crystal  symmetry  system  theory  remark  result
Ni2 Rh1 Zr3  P4/mmm, tetragonal  -  HSE12s  doubtful: this method may have relaxed the cell to another structure than the given one  density of states within about 0.2 eV of the Fermi energy 0.720 states/eV per atom
Ba2 Bi1 Sb2  Immm, orthorhombic  -  PBEsol+SOC  -  density of states within about 0.2 eV of the Fermi energy 0.419 states/eV per atom
NbMoSi  Fmmm  -  DFT-LDA  -  density of states within about 0.2 eV of the Fermi energy 0.859 states/eV per atom
Al1 Nb1 Ni6  P-6m2, hexagonal  -  DFT-LDA  -  density of states within about 0.2 eV of the Fermi energy 0.392 states/eV per atom
Mg2Y2LuIn  P-3m1  -0.75% biaxial strain in the (0001) plane  GGA-PBEsol  -  density of states within about 0.2 eV of the Fermi energy 0.833 states/eV per atom; strain energy per atom 1.215 meV per atom; average in-plane stress (σ_xx + σ_yy)/2 (tensile > 0) -1.078 GPa
Cu2Zn4AlSi  P-6m2  -  HSE12s  -  density of states within about 0.2 eV of the Fermi energy 0.243 states/eV per atom
Hf1 Zr2  P6/mmm, hexagonal  -1.5% biaxial strain in the (0001) plane  GGA-PBEsol  -  density of states within about 0.2 eV of the Fermi energy 0.721 states/eV per atom; mean magnitude of the group velocity on the Fermi surface 4.144 10⁵ m/s; strain energy per atom 7.518 meV per atom; average in-plane stress (σ_xx + σ_yy)/2 (tensile > 0) -3.826 GPa
Ga1 Mn1 V1  I4mm, tetragonal  +1.5% uniaxial strain along [001], other dimensions held  DFT-LDA  -  density of states within about 0.2 eV of the Fermi energy 1.029 states/eV per atom; mean magnitude of the group velocity on the Fermi surface 2.119 10⁵ m/s; strain energy per atom 2.140 meV per atom; stress along the uniaxial loading direction (positive for tension) 4.321 GPa